Task: estimate the DD-r2SCANH with spin-orbit coupling result for NaBBr4 (Cmcm, #63).
Answer: calculated E$_{gap}$ 7.13 eV

Q: What does GW (G0W0@r2SCAN) give for NaAsTe$_{2}$ (C2)?
A: The calculated E$_{gap}$ is 1.15 eV.